{"formula": "La3OsCl3 (lanthanum osmium chloride)", "sg": "P21/m, #11", "xc": "r2SCAN+rVV10", "mean net atomic charge of La from Bader analysis [e]": 1.50, "mean net atomic charge of Os from Bader analysis [e]": -2.09, "mean net atomic charge of Cl from Bader analysis [e]": -0.81}
{"formula": "Br1 K2 O1 Rb1", "sg": "P4/mmm, #123", "xc": "r2SCAN+rVV10", "electron effective mass m* [m₀]": 0.39}
{"formula": "intermetallic GaSn4", "sg": "C2/m, #12", "xc": "DFT (r2SCAN)", "reflectance at 450 nm [%]": 86, "reflectance at 550 nm [%]": 87, "reflectance at 633 nm [%]": 87, "reflectance at 650 nm [%]": 87}
{"formula": "Sr2Cu4BiAs3 (strontium copper bismuth arsenide)", "sg": "P-4m2, #115", "xc": "DFT (r2SCAN)", "plasma energy ħω_p [eV]": 4.39, "root mean square (RMS) electron velocity on the Fermi surface [×10⁵ m/s]": 7.61, "product of resistivity and mean free path [×10⁻¹⁶ Ω m²]": 20.9, "smallest intraband plasma frequency [eV]": 1.43, "maximum plasma frequency [eV]": 5.28, "resistivity–mean free path product along the best axis [×10⁻¹⁶ Ω m²]": 14.7}
{"formula": "Ag3 B1 S3", "sg": "C2/c, #15", "xc": "DFT (r2SCAN)", "zz component of the B electric-field-gradient tensor in its principal axis system [×10²¹ V/m²]": 2.36, "B quadrupolar asymmetry parameter ηQ": 0.06, "abs(CQ) for B [MHz]": 2.31, "highest zero-field quadrupole resonance frequency of the B nuclei [MHz]": 1.16}
{"formula": "Sr2BiAlSe5 (strontium bismuth aluminum selenide)", "sg": "Cmc21, #36", "xc": "r2SCAN+rVV10", "bulk modulus [GPa]": 45}
{"formula": "Os1 Sb1 Te1", "sg": "P21/c, #14", "xc": "DFT (r2SCAN)", "zz component of the Sb electric-field-gradient tensor in its principal axis system [×10²¹ V/m²]": 33.8, "Sb quadrupolar asymmetry parameter ηQ": 0.26, "abs(CQ) for Sb [MHz]": 443, "highest zero-field quadrupole resonance frequency of the Sb nuclei [MHz]": 131, "zz component of the Te electric-field-gradient tensor in its principal axis system [×10²¹ V/m²]": -11.5, "Te quadrupolar asymmetry parameter ηQ": 0.96}
{"formula": "Rb3Tl2InI6", "sg": "C2/m", "xc": "r2SCAN+rVV10", "calculated minimum direct band gap with spin-orbit coupling [eV]": 2.65}
{"formula": "HfZr3O8", "sg": "I-42m", "xc": "r2SCAN + SOC", "r²SCAN energy gap with spin-orbit interaction [eV]": 4.72}
{"formula": "KV5Se8", "sg": "Cm", "xc": "hybrid DFT (HSE06)", "calculated Eg [eV]": 0.86}
{"formula": "intermetallic Sr2MgRh4Sn3", "sg": "P-4m2, #115", "xc": "DFT (r2SCAN)", "zz component of the Sr electric-field-gradient tensor in its principal axis system [×10²¹ V/m²]": 1.37, "Sr quadrupolar asymmetry parameter ηQ": 0.70, "abs(CQ) for Sr [MHz]": 10.1, "highest zero-field quadrupole resonance frequency of the Sr nuclei [MHz]": 1.62, "zz component of the Mg electric-field-gradient tensor in its principal axis system [×10²¹ V/m²]": 0.67, "Mg quadrupolar asymmetry parameter ηQ": 0.00}
{"formula": "C16H16Br2O4S2", "sg": "C2/c", "xc": "r2SCAN+rVV10", "zz component of the S electric-field-gradient tensor in its principal axis system [×10²¹ V/m²]": 17.2, "S quadrupolar asymmetry parameter ηQ": 0.56, "abs(CQ) for S [MHz]": 28.8, "highest zero-field quadrupole resonance frequency of the S nuclei [MHz]": 15.1, "zz component of the Br electric-field-gradient tensor in its principal axis system [×10²¹ V/m²]": 80.2, "Br quadrupolar asymmetry parameter ηQ": 0.05}
{"formula": "Cl1 Cs6 F2 H3", "sg": "C2/m, #12", "xc": "hybrid DFT (HSE06)", "calculated Eg [eV]": 4.22}
{"formula": "PtCuSi (platinum copper silicide)", "sg": "F-43m, #216", "xc": "DFT (r2SCAN)", "shortest Cu–Si bond length [angstrom]": 2.42, "shortest Pt–Si bond length [angstrom]": 2.42}
{"formula": "intermetallic Mg3Rh3In2", "sg": "Pmmm, #47", "xc": "DFT (r2SCAN)", "11 component of the elastic stiffness tensor in Voigt notation [GPa]": 193, "12 component of the elastic stiffness tensor in Voigt notation [GPa]": 59.8, "13 component of the elastic stiffness tensor in Voigt notation [GPa]": 105, "22 component of the elastic stiffness tensor in Voigt notation [GPa]": 187, "23 component of the elastic stiffness tensor in Voigt notation [GPa]": 90.3, "33 component of the elastic stiffness tensor in Voigt notation [GPa]": 121}
{"formula": "CsGdS2", "sg": "P63/mmc", "xc": "r2SCAN+rVV10", "me* in the ab plane [m₀]": 0.54, "electron effective mass along the c axis [m₀]": 0.60}
{"formula": "Sr2Zn4In3Ge (strontium zinc indium germanide)", "sg": "P-4m2, #115", "xc": "DFT (r2SCAN)", "bare conduction-electron plasma energy Ep [eV]": 5.05, "minimum principal-axis bare plasma energy ħω_p,min [eV]": 3.62, "lowest plasmon excitation energy [eV]": 11.53, "plasmonic figure of merit −ε′/ε″ at 633 nm": 0.22, "solar absorptivity of the opaque material [%]": 36, "daylight transmission at 10 nm thickness [%]": 26}
{"formula": "intermetallic V5MoRu4", "sg": "P4/mmm, #123", "xc": "DFT (r2SCAN)", "interband contribution to ε2 at 0.5 eV": 75, "interband contribution to ε2 at 0.75 eV": 43, "interband contribution to ε2 at 1 eV": 38, "interband contribution to ε2 at 1.25 eV": 39, "interband contribution to ε2 at 1.5 eV": 39, "interband contribution to ε2 at 2 eV": 36}
{"formula": "NaLiUBr6 (sodium lithium uranium bromide)", "sg": "P-31c, #163", "xc": "r2SCAN+U shifted to the HSE06 gap", "threshold energy for direct absorption of 1 per micrometer [eV]": 3.89, "calculated absorption threshold measured from the band-gap energy [eV]": 0.76, "threshold energy for direct absorption of 10 per micrometer [eV]": 4.54, "direct-transition absorption coefficient α(589 nm) [per μm]": 0.00, "ideal solar conversion efficiency of a 0.5 micron thick PV cell without phonon-assisted absorption [%]": 0.8}
{"formula": "CoFeAlO4 (cobalt iron aluminum oxide)", "sg": "P41, #76", "xc": "hybrid DFT (HSE06)", "maximum absolute site-projected moment within Fe spheres [μ_B]": 3.84, "maximum absolute site-projected moment within Co spheres [μ_B]": 2.54}
{"formula": "Sr3PdIn3Ge2", "sg": "P-62m", "xc": "DFT (r2SCAN)", "formation energy [eV per atom]": -0.66}
{"formula": "CeAgVO5 (cerium silver vanadium oxide)", "sg": "C2/c, #15", "xc": "DFT (r2SCAN)", "electron DOS mass mde [m₀]": 46, "effective density of states in the conduction band at room temperature [cm⁻³]": 7.7e+21, "energy distance from the lowest conduction band to the next [eV]": 0.00, "effective mass of a hole (m*h) [m₀]": 5.6, "effective hole mass for density of states calculations [m₀]": 9.3, "300 K effective density of valence-band states NV [cm⁻³]": 7.1e+20}
{"formula": "PaSnN", "sg": "P4/nmm", "xc": "DFT (r2SCAN)", "zz component of the Sn electric-field-gradient tensor in its principal axis system [×10²¹ V/m²]": -18.0, "Sn quadrupolar asymmetry parameter ηQ": 0.00, "zz component of the N electric-field-gradient tensor in its principal axis system [×10²¹ V/m²]": 0.19, "N quadrupolar asymmetry parameter ηQ": 0.00, "abs(CQ) for N [MHz]": 0.095, "highest zero-field quadrupole resonance frequency of the N nuclei [MHz]": 0.071}
{"formula": "Mg14ZnVO16 (magnesium zinc vanadium oxide)", "sg": "Pmmm, #47", "xc": "hybrid DFT (HSE06)", "maximum absolute site-projected moment within V spheres [μ_B]": 2.19}